Simulation summary

amorphous InGaZnO4, Ga atom (bonded to 4 O at 1.82 to 1.91 Å), defect-free, quenched sample 1 | r2SCAN with semicore states (remark: such values missed their lab check; a learned potential made the glass) | C_Q (e²qQ/h) of ⁷¹Ga 20.2 MHz
CH3CHO* → CH3CO* + H* on Al/Rh-terminated RhAl(110) | harmonic transition-state theory on optB88-vdW//rev-vdW-DF2 (remark: the same calculation in rev-vdW-DF2 missed its lab check on barriers) | log10(k1/s⁻¹), forward step, T = 200 °C 9.7 | log10(k1/s⁻¹), forward step, T = 300 °C 10.3 | log10(k1/s⁻¹), forward step, T = 400 °C 10.8 | log₁₀(k_−1/s⁻¹), reverse step, per site with θ = 1 for each reacting adsorbate, T = 300 °C 4.8 | base-10 logarithm of the reactive sticking coefficient at 300 °C 0.0
quartz (silicon(IV) oxide) (space group P3221, No. 154), (Ge_Si–B_Si) defect complex, charge +1, spin 1, about C1 symmetry, nucleus: O with 1 B at 1.43 Å and 1 Ge at 1.79 Å, 2.49 Å from the atom with the most spin | DD-PBE0 on HSE06 geometries (remark: HSE06, which gave the structure, may spread the hole too far) | isotropic part of the ¹⁷O hyperfine tensor -36.2 MHz | ¹⁷O anisotropic hfi parameter (A∥ − a)/2 -34.1 MHz | ¹⁷O CQ 7.05 MHz | local spin population from Voronoi analysis 0.420 electrons
bare Mo(110), F atom (in C4F4; bonded to C, and to Mo of the surface; one of 2 alike) of reacted hexafluorobutadiene (split into C4F4 (on Mo) and 2 × F (on Mo)), coverage 0.89 per nm² | r2SCAN on r2SCAN+rVV10 geometries (remark: other products may be lower) | F Bader charge (ground state) -0.64 e | F Bader charge (core-hole state, incl. hole charge) -0.01 e | gain in QTAIM electron population of the adsorbate due to the core hole (exaggerates the charge transfer) 0.64 | range of initial-state F 1s core-level shifts among like atoms (max − min) 0.15 eV